DFT results

At the DFT (PBEsol) level, Cd₂ZnSeTe₂ in I4̄m2, #119 shows a lowest ω_opt(Γ) (< 0 if imaginary) of 39.48 cm^-1.
According to DFT (PBEsol), Sn₅C₂Ge₃ in Cm, #8 has a lowest ω_opt(Γ) (< 0 if imaginary) of 47.35 cm^-1.
According to r2SCAN meta-GGA, Cd₂ZnS₂Te in I4̄m2, #119 has a lowest ω_opt(Γ) (< 0 if imaginary) of 37.35 cm^-1.
According to r2SCAN meta-GGA, TiSi₂C₃ in P3m1, #156 has a lowest ω_opt(Γ) (< 0 if imaginary) of 65.37 cm^-1, a κ_l,avg (300 K) of 84.04 W m⁻¹ K⁻¹, a phonon thermal conductivity perpendicular to the c-axis at 300 K of 115.4 W m⁻¹ K⁻¹ and an average lattice thermal conductivity of the isotopically pure crystal at 300 K of 93.32 W m⁻¹ K⁻¹.
According to PET-OMat-S (machine-learned potential), CaNi4SiP2 in P4/mmm has a lowest ω_opt(Γ) (< 0 if imaginary) of 124.6 cm^-1.
According to r2SCAN meta-GGA, Ni3TeO6-type ScSbMn₂O₆ (remark: not the ground state) has a lowest ω_opt(Γ) (< 0 if imaginary) of 135.0 cm^-1.
According to PET-MAD-S 1.6 (machine-learned potential), In2NP in P3m1 has a lowest ω_opt(Γ) (< 0 if imaginary) of 42.69 cm^-1.
According to r2SCAN meta-GGA, Cs₃Li₂Cl₅ in Imm2, #44 has a lowest ω_opt(Γ) (< 0 if imaginary) of 36.27 cm^-1, an average ε_∞ of 2.608 and a mean long-wavelength refractive index of 1.615.
According to SevenNet-l3i5 (machine-learned potential), MnAl₂Si in P6₃/mmc, #194 has a lowest ω_opt(Γ) (< 0 if imaginary) of 112.8 cm^-1.
At the PET-OMAD-S (machine-learned potential) level, ScInN₂ in Pmmn, #59 shows a lowest ω_opt(Γ) (< 0 if imaginary) of 115.4 cm^-1, a κ_l,avg (300 K) of 10.31 W m⁻¹ K⁻¹ and an average lattice thermal conductivity of the isotopically pure crystal at 300 K of 10.32 W m⁻¹ K⁻¹.
At the PET-OMat-S (machine-learned potential) level, ZrRuGa in Imma, #74 shows a lowest ω_opt(Γ) (< 0 if imaginary) of -80.00 cm^-1.
According to rVV10, TiSnS₂Se₂ in P3̄m1, #164 (keeping the TiPtS₂Se₂ lattice) has a lowest ω_opt(Γ) (< 0 if imaginary) of 41.09 cm^-1.